| formula | space group | system | method | remark | result |
|---|---|---|---|---|---|
| an isolated pair of neutral Y and Nb atoms | - | lowest electronic state found, spin-unrestricted | scalar-relativistic r2SCAN | - | number of spin-up minus spin-down electrons with the atoms 0.9 Å apart 0.00; number of spin-up minus spin-down electrons with the atoms 1 Å apart 2; number of spin-up minus spin-down electrons with the atoms 1.1 Å apart 2; number of spin-up minus spin-down electrons with the atoms 1.2 Å apart 2; number of spin-up minus spin-down electrons with the atoms 2 Å apart 2; number of spin-up minus spin-down electrons with the atoms 2.2 Å apart 2 |
| pseudomorphic Os on Cu(100) | - | 2 monolayers | r2SCAN+rVV10 | - | Φ 5.45 eV; nearest-neighbor distance from the first layer to substrate Cu 2.67 Å; atoms-in-molecules (AIM) charge per atom of the first layer -0.01 e; magnitude of the Hirshfeld spin population N↑ − N↓ per atom in the top layer 0.00 μ_B; surface d-band center vs. EF, top layer -1.93 eV |
| non-resonant production of the P⁺/Cl⁻ ion pair by electron impact on gaseous PCl | - | - | ωB97M-V//ωB97X-D3(BJ) | not checked against measurements | thermochemical threshold at 0 K 10.10 eV |
| pristine CoSi₂(111) terminated by a complete Si–Co–Si triple layer | - | Cl atom (bonded to Si of the surface) of reacted MoCl5 (split into Cl3Mo (on Co and Si), Cl (on Co and Si) and Cl (on Si)), surface coverage 0.91 nm⁻² | r2SCAN+rVV10 | other products may be lower | Cl(adsorbate)-Si(surface) bond distance 2.08 Å; vertical position with respect to the top non-H surface atom prior to adsorption 1.9 Å |
| Ir(111) surface with a 1/4 ML (2×2) oxygen overlayer in fcc hollow sites | - | intact adsorbed BF3, surface coverage 0.98 nm⁻² | r2SCAN on r2SCAN+rVV10 geometries | a bond of the surface opens | WF after adsorption 6.72 eV |
| non-crystalline In-Ga oxide of metal composition In:Ga = 1:1 | - | O atom (bonded to 3 In and 1 Ga at 1.93 to 2.25 Å), quenched sample no. 3, free of defects | HSE06 on r2SCAN geometries | such values missed their lab check; a learned potential made the glass | C_Q(¹⁷O) 2.58 MHz |
| EtCp adsorbed on Rh(111) | - | - | rev-vdW-DF2 | - | minimum adsorbate–surface C–Rh distance 2.11 Å; longest carbon-carbon bond length in the adsorbate 1.52 Å |
| zinc blende GaN co-doped with 16.7% Be and 16.7% Sn on the cation sites | - | fully relaxed, single Ga₃₂Be₈Sn₈N₄₈ SQS | r2SCAN+rVV10 | not checked against measurements | lattice parameter a 4.481 Å |
| clean Si0.75Ge0.25(001)-2×1 | - | reaction GeH4(g) → GeH3* + H* (dissociative adsorption) at the two atoms of one dimer (bare Si and bare Si), 2.41 nm² cell | transition-state theory on rev-vdW-DF2//r2SCAN+rVV10 | r2SCAN+rVV10 missed its lab check on barriers; one random arrangement of the alloy | log₁₀ of the rate of crossing the barrier from the gas, per free site, in s⁻¹, at p = 1 Torr and T = 400 °C 2.3; log₁₀ of the rate of crossing the barrier from the gas, per free site, in s⁻¹, at p = 1 Torr and T = 600 °C 2.5; log₁₀ of the rate of crossing the barrier from the gas, per free site, in s⁻¹, at p = 1 Torr and T = 800 °C 2.6; log₁₀ of the rate of crossing the barrier from the gas, per free site, in s⁻¹, at p = 1 Torr and T = 1000 °C 2.8; log₁₀ of the first-order rate constant for reaction from the adsorbed state, in s⁻¹, at 400 °C 8.8; log₁₀ of the first-order rate constant for reaction from the adsorbed state, in s⁻¹, at 600 °C 9.6 |
| substrate-free film with 6 layers of cations cut parallel to (100) from a theta-phase Al₂O₃ crystal (C2/m) | - | indexed with a = 11.8 Å, b = 2.9 Å, c = 5.6 Å, (2×1) slab, each surface with 1 adsorbed NH₃ per 33 Å² | r2SCAN+rVV10 | not checked against measurements | out-of-plane distance between metal-ion layers 1 and 2, numbered from each free surface and averaged over the two 2.843 Å; out-of-plane distance between metal-ion layers 2 and 3, numbered from each free surface and averaged over the two 2.849 Å; out-of-plane distance between metal-ion layers 3 and 4, numbered from each free surface and averaged over the two 2.841 Å |
| isolated W atom on unsupported graphene with a 21.8° tilt GB made up of five- and seven-membered rings | - | - | r2SCAN+rVV10 | this method missed its lab check | binding energy at the global-minimum site with respect to the free atom, positive if bound 1.17 eV; energy at the penetration transition state, referenced to the free atom 1.77 eV; energy relative to bulk W at its deepest site 7.19 eV; transition-state energy for passing through the sheet, relative to bulk W 10.13 eV; energy change from an adatom on the pristine sheet to the most stable site -0.58 eV; transition-state energy of through-layer migration, adatom on the pristine layer as reference 2.36 eV |
| near-interfacial V_O defect with one N atom added, a-HfO₂ on a-In₃GaZn₂O₈ | - | a-In₃GaZn₂O₈ side of interface 1, d = 2.9 Å | HSE | one site in one model | total spin moment in charge state -1 0.00 μ_B; nearest-neighbor distance of the N atom, to Ga, charge state -1 1.925 Å; q_IAO(N), charge state -1 -0.94 e |
| the aqueous equilibrium [Hf(OH)4(H2O)2] + C4H6O6 ⇌ [Hf(C4H3O6)(OH)(H2O)3] + 2 H2O | - | ligand, in any protonation state: L-tartrate | r2SCAN-D4/SMD//B3LYP-D4 with no outer waters | not checked against measurements, and ωB97M-V/SMD's mean absolute error on binding constants is 8.1 log units | decimal logarithm of the equilibrium constant K at 25 °C 10.0 |
| the reaction SiIOC(CH3)(CHC(CH3)(O))* → SiOC(CH3)(CHC(CH3)(O))* + I* on Si-terminated NiSi2(111) | - | - | rev-vdW-DF2 | this method missed its lab check; close to its periodic image, so may depend on the cell's size | energy barrier for the surface reaction from the adsorbed initial state 0.26 eV |
| non-crystalline In-Zn oxide of metal composition In:Zn = 1:2 | - | 12 non-hydroxyl O atoms (those within 4 Å of the defect) at interstitial H (charge +1; as a hydroxyl; nearest metals Zn at 2.3 Å, Zn at 2.4 Å, In at 2.4 Å, Zn at 2.4 Å and In at 2.8 Å) | r²SCAN | not checked against measurements; a learned potential made the glass; without the cell's charged background, about 0.2 eV higher per unit of positive charge | mean initial-state chemical shift in O 1s binding energy with respect to the same sites in the defect-free host 0.13 eV |
| monoclinic HfO₂ | - | nickel-for-hafnium substitution (NiHf), charge +2, spin 1, about C1 symmetry, nucleus: Ni with 6 O at 1.84 to 2.01 Å, part of the defect, 1.94 Å from the atom with the most spin | DD-PBE0 on HSE06 geometries | a lower, rearranged state exists | Voronoi atomic spin population ρ -0.036 electrons |
| an isolated pair of neutral K and Cu atoms | - | lowest electronic state found, relative to the separate atoms | scalar-relativistic ωB97M-V | not checked against measurements | interaction energy at a separation of 0.2 Å 10318.5 eV; interaction energy at a separation of 0.25 Å 6360.2 eV; interaction energy at a separation of 0.3 Å 4085.2 eV; interaction energy at a separation of 0.35 Å 2750.2 eV; interaction energy at a separation of 0.4 Å 1939.2 eV; interaction energy at a separation of 0.45 Å 1418.4 eV |
| the reaction CHCHCH2O* → CCHCH2O* + H* on Co(0001) | - | - | r2SCAN+rVV10//rev-vdW-DF2 | not checked against measurements | ΔE_rxn (species adsorbed separately) -0.37 eV |
| bare C54-TiSi₂(001) vs. a-SiO₂ (4.1 OH/nm²) | - | initial uptake of HfCl4 after the inhibitor acetylacetone (enol) (100 Pa; a full layer wherever it stays), precursor partial pressure 10 Pa | transition-state theory on rev-vdW-DF2//r2SCAN+rVV10 (no better than guessing on published processes) | this method missed its lab check on sticking probabilities; first steps on ideal surfaces, not a film's selectivity; one patch of a glass that a learned potential made; the limits are for a further step that takes 1 s or no time; the slab has a lower form; this approach missed its lab check on selectivity; uptake on TiSi2(001) may be too high | lower end of the estimated range of log10 of the TiSi₂(001) versus SiO₂ uptake-rate ratio at 150 °C -21.5; lower end of the estimated range of log10 of the TiSi₂(001) versus SiO₂ uptake-rate ratio at 250 °C -20.4; lower end of the estimated range of log10 of the TiSi₂(001) versus SiO₂ uptake-rate ratio at 350 °C -19.3; upper-bound log10 uptake-rate ratio TiSi₂(001)/SiO₂ at 150 °C -13.0; upper-bound log10 uptake-rate ratio TiSi₂(001)/SiO₂ at 250 °C -11.0; upper-bound log10 uptake-rate ratio TiSi₂(001)/SiO₂ at 350 °C -9.3 |
| Mo | Im-3m, cubic | (3 3 -2) face, miscut from (110), without reconstruction | LDA on rescaled PBEsol geometries | not checked against measurements | work function φ 4.26 eV |
| β-Si₃N₄ | P6₃/m, hexagonal | complex formed by a magnesium-for-silicon substitution and a silicon-on-nitrogen antisite (MgSi–SiN), charge -2, C1 but nearly Cs symmetry, local vibrational mode: the 2nd highest of 4 found about its light atoms, mostly of atoms other than the defect's Mg | HSE06 at r2SCAN's lattice | further local modes may be missing | harmonic vibrational wavenumber 1203 cm⁻¹ |
| wurtzite-structure (B4) CoO(0001) with 5.7 bridging OH per nm², standing in for the native oxide of cobalt | - | reaction OH* + BuSH → SBu* + H2O (BuSH = butanethiol), A = 1.40 nm² per cell | HSE06-D3(BJ)//r2SCAN+rVV10 | r2SCAN+rVV10 missed its lab check on barriers; includes a rearrangement of the surface | energy barrier with respect to the adsorbed state 0.09 eV |
| molybdenum phosphide MoP | P-6m2, hexagonal | suspended (0001)-oriented film, 3.98 nm in thickness,, 25 atomic layers, Mo-terminated on both sides, T = 300 K, transport along [1-100] | RPBE on rescaled r2SCAN geometries | not checked against measurements | ballistic conductance per unit width 30.2 G₀/nm; ballistic Landauer conductance per cross-sectional area G/A 0.586 ×10¹⁵ S/m²; bulk-normalized ballistic conductance per area 0.981; fraction of bulk conductivity at the same constant scattering time 0.747 |
| RuO4 adsorbed on bare Ta(110) | - | coverage 0.81 per nm², reacted: split into RuO (on Ta) and 3 × O (on Ta), 3 Ru-O bonds opened | r2SCAN+rVV10 | - | net atomic (Bader) charge on the original adsorbate atoms -5.18 e; Δφ upon adsorption -0.46 eV |
| hydrogenated amorphous silicon carbide (SiC:H) with 42% H (modelled as Si40C44H60) | - | reaction Si-Si + NH3 → Si-NH2 + H-Si of one molecule with one Si-Si bond, at one 2.33 Å bond picked as typical, with the attacked Si bonded to 1 H, 1 C and 2 Si, and the leaving Si to 3 C and 1 Si at angles of 99°, 103° and 114° to the bond | rev-vdW-DF2 on r2SCAN+rVV10 geometries | not checked against measurements; the glass is a bond-switching model; other bonds change too | energy of the pre-reaction complex relative to the gas-phase molecule and the bare glass 1.05 eV |
| the gas-phase dissociative electron attachment e⁻ + hfac → CF3CCHC(O)CF3⁻ + O | - | parent molecule: the neutral radical of the hexafluoroacetylacetonato ligand | r2SCAN-D4//ωB97X-D3(BJ) | not checked against measurements | thermochemical threshold at 0 K 2.53 eV |
| Ti_5 on one layer of hexagonal BN (h-BN) | - | unreacted with the surface | r2SCAN+rVV10 | this method missed its lab check | energy of the heaped or upright form less the flat-lying form -0.45 eV |
| AlFI(ads) → AlF(ads) + I(ads) on Al-terminated Al₃Ti(110) | - | - | RPBE//rev-vdW-DF2 | the top lies below the separated reactants or products | energy barrier for the surface reaction from the adsorbed initial state 0.21 eV |
| Si0.5Ge0.5(100)-(2×1), with one H on each dimer atom | - | Hf atom (bonded to H and 4 Br) of intact adsorbed HfBr4, coverage 0.82 per nm² | r2SCAN ΔSCF on r2SCAN+rVV10 geometries | not checked against measurements; one random arrangement of the alloy; less sure, as electrons probably drifted into a level that the hole pulls down; less sure for a transition metal in a compound | Hf 4f7/2 XPS peak shift in binding energy, referenced to Hf with 4 bonded Br neighbours in HfBr₄ vapour -1.76 eV; Hf 4f7/2 core-level shift minus its initial-state part, relative to Hf bonded to 4 Br in gas-phase HfBr₄ -1.40 eV |
| Pd_W in a-WN | - | site average | r²SCAN | not checked against measurements; a learned potential made the glass; some hops differ from the host atom's; sites were chosen for an easy hop of the host's atom | attractive interaction energy with a neighbouring W vacancy (negative if repulsive) -0.22 eV |
| adsorbate-free Cu(111) against model SiOCH (methylated a-SiO₂, 2.8 Si-bound CH₃ and 1.4 OH per square nanometre) | - | initial uptake of bis(ethylcyclopentadienyl)ruthenium after the inhibitor 1-octanethiol (100 Pa; a full layer wherever it stays), precursor partial pressure 10 Pa | transition-state theory on optB88-vdW//r2SCAN+rVV10 (no better than guessing on published processes) | r2SCAN+rVV10 missed its lab check on sticking probabilities; first steps on ideal surfaces, not a film's selectivity; one patch of a glass that a learned potential made; the limits are for a further step that takes 1 s or no time; the slab may have a lower form; this approach missed its lab check on selectivity; uptake on Cu(111) is rough; uptake on SiOCH may be too high | lower bound on the uptake rate on Cu(111) relative to that on SiOCH at 150 °C, as log10 -92.7; lower bound on the uptake rate on Cu(111) relative to that on SiOCH at 250 °C, as log10 -72.8; log10(uptake rate on Cu(111) / uptake rate on SiOCH) at 150 °C, upper limit -83.3; log10(uptake rate on Cu(111) / uptake rate on SiOCH) at 250 °C, upper limit -68.2 |
| zinc atom replacing nickel at the Σ3 [1-10](112) symmetric tilt grain boundary in NiAl of CsCl type | - | 0.80 nm² per solute atom | GGA-PBEsol | not checked against measurements | E_seg,min (from a substitutional site in bulk NiAl, negative if bound) -0.33 eV |